Calculated properties

When Ca3CoIn3Sn2 in P-62m is calculated with r2SCAN meta-GGA, the nearest-neighbour Co–In distance is 2.73 angstrom, the nearest-neighbour Ca–Co distance is 3.12 angstrom and the nearest-neighbour In–Sn distance is 3.17 angstrom. When GeNi6Ti in P4/mmm is calculated with r2SCAN meta-GGA, the nearest-neighbour Ni–Ge distance is 2.50 angstrom, the first-neighbor distance r(Ni–Ni) is 2.50 angstrom and the nearest-neighbour Ti–Ni distance is 2.52 angstrom. When RbInI2 in R-3m is calculated with r2SCAN+rVV10, the nearest-neighbour In–I distance is 3.50 angstrom and the nearest-neighbour Rb–I distance is 3.62 angstrom. When ScZrPSe in R3m is calculated with r2SCAN meta-GGA, the nearest-neighbour Zr–P distance is 2.57 angstrom, the nearest-neighbour Sc–P distance is 2.58 angstrom and the nearest-neighbour Zr–Se distance is 2.82 angstrom. We ran r2SCAN+rVV10 on C5H3ClCuN2O2 in Pbcm and found that its nearest-neighbour C–H distance is 1.08 angstrom, its nearest-neighbour C–O distance is 1.26 angstrom, its nearest-neighbour C–N distance is 1.33 angstrom, its nearest-neighbour Cu–N distance is 1.94 angstrom and its nearest-neighbour Cu–Cl distance is 2.61 angstrom. When C12H17BO4S in P-1 is calculated with r2SCAN+rVV10, the nearest-neighbour C–H distance is 1.08 angstrom, the nearest-neighbour C–O distance is 1.35 angstrom, the nearest-neighbour B–O distance is 1.37 angstrom, the first-neighbor distance r(C–C) is 1.37 angstrom and the nearest-neighbour C–S distance is 1.71 angstrom. When Na4HgBr4 in I4/m is calculated with r2SCAN+rVV10, the nearest-neighbour Na–Br distance is 2.86 angstrom and the nearest-neighbour Na–Hg distance is 3.44 angstrom. We ran r2SCAN meta-GGA on Al8IrY2 in P4/mmm and found that its nearest-neighbour Ir–Al distance is 2.52 angstrom, its first-neighbor distance r(Al–Al) is 2.69 angstrom and its nearest-neighbour Y–Al distance is 3.00 angstrom. When K2CeW3O12 in R-3m is calculated with r2SCAN meta-GGA, the nearest-neighbour W–O distance is 1.89 angstrom, the nearest-neighbour Ce–O distance is 2.24 angstrom and the nearest-neighbour K–O distance is 2.78 angstrom. We ran r2SCAN+U on BMgO4Ti in Pmc21 and found that its nearest-neighbour B–O distance is 1.35 angstrom, its nearest-neighbour Ti–O distance is 1.88 angstrom and its nearest-neighbour Mg–O distance is 2.03 angstrom. We ran r2SCAN meta-GGA on BaScGa2 in P4/mmm and found that its first-neighbor distance r(Ga–Ga) is 2.74 angstrom, its nearest-neighbour Sc–Ga distance is 2.92 angstrom and its nearest-neighbour Ba–Ga distance is 3.52 angstrom. When Ti2CrGa in P4/mmm is calculated with r2SCAN meta-GGA, the nearest-neighbour Ti–Cr distance is 2.62 angstrom and the nearest-neighbour Ti–Ga distance is 2.74 angstrom. We ran r2SCAN meta-GGA on Ca2Ge2K2O7 in P-31m and found that its nearest-neighbour Ge–O distance is 1.75 angstrom, its nearest-neighbour Ca–O distance is 2.35 angstrom and its nearest-neighbour K–O distance is 2.91 angstrom. When MgTi5Zn6 in Immm is calculated with r2SCAN meta-GGA, the nearest-neighbour Ti–Zn distance is 2.72 angstrom and the nearest-neighbour Mg–Zn distance is 2.76 angstrom. When CrCuRbSeTe2 in P21/m is calculated with r2SCAN+rVV10, the nearest-neighbour Cu–Se distance is 2.44 angstrom, the nearest-neighbour Cr–Se distance is 2.53 angstrom, the nearest-neighbour Cu–Te distance is 2.56 angstrom, the nearest-neighbour Cr–Te distance is 2.74 angstrom and the nearest-neighbour Rb–Se distance is 3.41 angstrom. When C3Ga3Mo4V2 in C2/c is calculated with r2SCAN meta-GGA, the nearest-neighbour V–C distance is 2.01 angstrom, the nearest-neighbour Mo–C distance is 2.10 angstrom and the nearest-neighbour V–Ga distance is 2.71 angstrom. We ran r2SCAN+rVV10 on K2MnPo2 in Ibam and found that its nearest-neighbour Mn–Po distance is 2.82 angstrom and its nearest-neighbour K–Po distance is 3.58 angstrom. We ran r2SCAN+rVV10 on AsSe7Sn4 in Cm and found that its nearest-neighbour As–Se distance is 2.43 angstrom and its nearest-neighbour Sn–Se distance is 2.65 angstrom. When Ba6N3HCl2 in P-3m1 is calculated with r2SCAN+rVV10, the nearest-neighbour Ba–N distance is 2.76 angstrom, the nearest-neighbour Ba–H distance is 3.01 angstrom and the nearest-neighbour Ba–Cl distance is 3.30 angstrom. We ran r2SCAN meta-GGA on alpha-Al2B2O7Rb2 and found that its nearest-neighbour B–O distance is 1.37 angstrom, its nearest-neighbour Al–O distance is 1.73 angstrom and its nearest-neighbour Rb–O distance is 2.80 angstrom. We ran r2SCAN meta-GGA on Cr13V2 in P-1 and found that its first-neighbor distance r(Cr–Cr) is 2.55 angstrom and its nearest-neighbour V–Cr distance is 2.55 angstrom. We ran r2SCAN meta-GGA on Co3Ir2Ni4 in C2/m and found that its first-neighbor distance r(Co–Co) is 2.43 angstrom, its nearest-neighbour Co–Ir distance is 2.50 angstrom, its nearest-neighbour Co–Ni distance is 2.50 angstrom and its first-neighbor distance r(Ni–Ni) is 2.52 angstrom. When HLaPd2Si in Cmcm is calculated with r2SCAN meta-GGA, the nearest-neighbour Pd–H distance is 1.89 angstrom, the nearest-neighbour Pd–Si distance is 2.52 angstrom and the nearest-neighbour La–H distance is 2.77 angstrom. We ran r2SCAN+rVV10 on AgPb2BrCl4 in C2/m and found that its nearest-neighbour Ag–Cl distance is 2.75 angstrom, its nearest-neighbour Pb–Cl distance is 2.87 angstrom and its nearest-neighbour Pb–Br distance is 3.13 angstrom.